Computed values

gaseous RuF6
functional: r2SCAN-D4//PBE0-D3(BJ)
open-shell broken-symmetry singlet energy relative to the triplet: 30.2 kJ/mol

gaseous NiCp2
functional: ωB97M-V//PBE0-D3(BJ)
open-shell broken-symmetry singlet energy relative to the triplet: 43.5 kJ/mol

gaseous NiCl2
functional: ωB97M(2)//PBE0-D3(BJ)
open-shell broken-symmetry singlet energy relative to the triplet: 49.9 kJ/mol

gaseous CoI
functional: ωB97M-V//PBE0-D3(BJ)
remark: spin-orbit coupling is treated only roughly
open-shell broken-symmetry singlet energy relative to the triplet: 75.6 kJ/mol

gaseous Mo(OEt)4
functional: ωB97M(2)//PBE0-D3(BJ)
open-shell broken-symmetry singlet energy relative to the triplet: 12.1 kJ/mol

gaseous WOI2
functional: ωB97M-V//PBE0-D3(BJ)
energy of the broken-symmetry singlet relative to the triplet: 16.0 kJ/mol

gaseous Ru(iPr-amd)2, iPr-amd: N,N'-diisopropylacetamidinato
functional: ωB97M-V//PBE0-D3(BJ)
open-shell broken-symmetry singlet energy relative to the triplet: 38.6 kJ/mol

gaseous [MoF5]2
functional: PBE0-D3(BJ)
remark: a ground state's spin is unsure
open-shell broken-symmetry singlet energy relative to the triplet: 0.4 kJ/mol

gaseous NiCl2(OMe2)
functional: ωB97M(2)//PBE0-D3(BJ)
open-shell broken-symmetry singlet energy relative to the triplet: 47.9 kJ/mol

gaseous IrHBr2
functional: r2SCAN-D4//PBE0-D3(BJ)
open-shell broken-symmetry singlet energy relative to the triplet: 19.4 kJ/mol

gaseous [VPh4]2
functional: ωB97M(2)//PBE0-D3(BJ)
remark: a ground state's spin is unsure
open-shell broken-symmetry singlet energy relative to the triplet: 0.2 kJ/mol

gaseous [V(SH)4]2
functional: ωB97M-V//PBE0-D3(BJ)
remark: a ground state's spin is unsure
open-shell broken-symmetry singlet energy relative to the triplet: 0.5 kJ/mol

gaseous MoCl4
functional: ωB97M-V//PBE0-D3(BJ)
open-shell broken-symmetry singlet energy relative to the triplet: 30.9 kJ/mol

gaseous RhCl
functional: r2SCAN-D4//PBE0-D3(BJ)
remark: spin-orbit coupling is treated only roughly
open-shell broken-symmetry singlet energy relative to the triplet: 34.1 kJ/mol

gaseous WO
functional: PBE0-D3(BJ)
remark: spin-orbit coupling is treated only roughly; a ground state's spin is unsure
open-shell broken-symmetry singlet energy relative to the triplet: 28.7 kJ/mol

gaseous ReI5
functional: r2SCAN-D4//PBE0-D3(BJ)
open-shell broken-symmetry singlet energy relative to the triplet: 25.5 kJ/mol

gaseous Ni(OAc)2
functional: ωB97M(2)//PBE0-D3(BJ)
remark: a ground state's spin is unsure
open-shell broken-symmetry singlet energy relative to the triplet: -27.5 kJ/mol

gaseous Ni(C5Me5)2
functional: ωB97M-V//PBE0-D3(BJ)
open-shell broken-symmetry singlet energy relative to the triplet: 40.8 kJ/mol

gaseous [V(SMe)4]2
functional: ωB97M-V//PBE0-D3(BJ)
remark: a ground state's spin is unsure
open-shell broken-symmetry singlet energy relative to the triplet: 0.7 kJ/mol

gaseous RhHF2
functional: ωB97M-V//PBE0-D3(BJ)
open-shell broken-symmetry singlet energy relative to the triplet: 31.2 kJ/mol

gaseous [VI4]2
functional: ωB97M(2)//PBE0-D3(BJ)
remark: a ground state's spin is unsure
open-shell broken-symmetry singlet energy relative to the triplet: 0.5 kJ/mol

gaseous NiBr2
functional: ωB97M(2)//PBE0-D3(BJ)
open-shell broken-symmetry singlet energy relative to the triplet: 46.2 kJ/mol

gaseous [V(OEt)4]2
functional: PBE0-D3(BJ)
remark: a ground state's spin is unsure
open-shell broken-symmetry singlet energy relative to the triplet: 0.4 kJ/mol

gaseous CrCl4
functional: ωB97M(2)//PBE0-D3(BJ)
open-shell broken-symmetry singlet energy relative to the triplet: 45.7 kJ/mol

gaseous Ni(iPrCp)2
functional: ωB97M(2)//PBE0-D3(BJ)
open-shell broken-symmetry singlet energy relative to the triplet: 23.5 kJ/mol

gaseous RhI
functional: r2SCAN-D4//PBE0-D3(BJ)
remark: spin-orbit coupling is treated only roughly; the program warned about an electronic state
open-shell broken-symmetry singlet energy relative to the triplet: 38.7 kJ/mol

gaseous Ru(dmamp)2, dmamp: 1-dimethylamino-2-methyl-2-propoxo
functional: ωB97M(2)//PBE0-D3(BJ)
open-shell broken-symmetry singlet energy relative to the triplet: 0.1 kJ/mol

gaseous [VF4]2
functional: r2SCAN-D4//PBE0-D3(BJ)
remark: a ground state's spin is unsure
open-shell broken-symmetry singlet energy relative to the triplet: 0.6 kJ/mol

gaseous Ni(nacnac)2, nacnac: N,N'-dimethyl-2,4-pentanediiminato
functional: PBE0-D3(BJ)
open-shell broken-symmetry singlet energy relative to the triplet: 35.3 kJ/mol

gaseous [V(vinyl)4]2
functional: ωB97M(2)//PBE0-D3(BJ)
remark: a ground state's spin is unsure; a species has a lower, rearranged form
open-shell broken-symmetry singlet energy relative to the triplet: 1.9 kJ/mol

gaseous NiCl2(NH3)
functional: ωB97M-V//PBE0-D3(BJ)
open-shell broken-symmetry singlet energy relative to the triplet: 46.6 kJ/mol

gaseous PtBr2
functional: ωB97M(2)//PBE0-D3(BJ)
remark: spin-orbit coupling is treated only roughly
open-shell broken-symmetry singlet energy relative to the triplet: 23.6 kJ/mol